Within LAK with a full core hole on r2SCAN geometries, an O atom (neighbours Ga at 1.96 Å (which has 5 O), In at 2.16 Å (6 O), In at 2.21 Å (6 O), In at 2.26 Å (5 O)) in amorphous InGaZnO4 (cooled at 3 K/ps) (defect-free, quenched sample 6, 1 eV broadening, energy scale calibrated to ZnO's measured peak) (remark: not checked against measurements; a learned potential made the glass) is found to have a peak cross-section of the O K-edge absorption (1st of 3 peaks) of 1.25 Mb, a peak cross-section of the O K-edge absorption (2nd of 3 peaks) of 0.71 Mb and a peak cross-section of the O K-edge absorption (3rd of 3 peaks) of 0.59 Mb.